DFT results

methyl-terminated amorphous SiO$_{2}$ with residual OH (2.8 Si-CH$_{3}$ and 1.4 OH per nm²), a model of SiOCH, reaction [C2H2O2]H* + RuO4 → [C2H2O2]ORuO2(OH)* at a full inhibitor layer of acetic acid (bound by AcOH + OH* → C2H3O2* + H2O; 0.7 per nm²), A = 1.45 nm², P = 10 Pa | transition-state theory on rev-vdW-DF2//r2SCAN+rVV10 (remark: not checked against measurements; one patch of a glass that a learned potential made; the slab may have a lower form; with estimated vibrations) | log k (base 10, k in s⁻¹) for the surface reaction from the adsorbed state at 250 °C -0.5